At the r²SCAN+rVV10 level, a Th5Bi3(11-20) slab (space group #193) shows a surface energy of 1.20 J/m2.

At the r2SCAN meta-GGA level, a MgTiPt2(213) slab (space group #139) shows a surface energy of 1.62 J/m2.

At the r2SCAN meta-GGA level, a Hf4ReOs3(211) slab (space group #229) shows a surface energy of 3.15 J/m2.

At the r2SCAN meta-GGA level, a Sc4NiPd3(110) slab (space group #229) (NSP calculation) shows a surface energy of 1.31 J/m2.